First-principles data

Crystal & Space group & Theory & Refractive index n (r2SCAN) & r²SCAN-calculated refractive index anisotropy Δn & expt. \\
\hline
Ga2S3 & C2/m & r2SCAN, on the structure from r2SCAN, of the electrons alone, at long wavelengths & 2.708 & 0.069 & Ga2S3 (β, monoclinic, Cc): size of the birefringence = 0.0239 (single crystal) \\
K₂PtAs₂ & Pnma & r2SCAN, on the structure from r2SCAN, of the electrons alone, at long wavelengths & 2.445 & 0.718 & - \\